added Nb atom in a-Si$_{3}$N$_{4}$, charge state +2, ground-state site in each structural model, averaged over models by r2SCAN meta-GGA (remark: a learned potential made the glass; the guest binds to a flaw of the glass in some cells) => net Bader charge of Nb 1.88 e, M$_{tot}$ 1 μ_B
tetragonal Ru$_{2}$Al$_{3}$ (No. 139), Nb$_{Al}$ defect, most favorable crystallographically distinct site by r2SCAN meta-GGA => Nb Bader charge 1.34 e, μ(Nb) 0 μ_B, V$_{rel}$ 5.3 Å^3, shortest niobium-ruthenium distance 2.67 angstrom, shortest niobium-aluminum distance 2.85 angstrom
hexagonal Pd$_{2}$Si (No. 189), migration of the Nb interstitial by r2SCAN meta-GGA => Bader charge on Nb in the most stable configuration 1.22 e, magnetic moment of Nb in the lowest-energy state 0 μ_B, defect relaxation volume in the ground state 21.0 Å^3, shortest Nb-Pd distance in the lowest-energy state 2.53 angstrom, shortest Nb-Si distance in the lowest-energy state 2.57 angstrom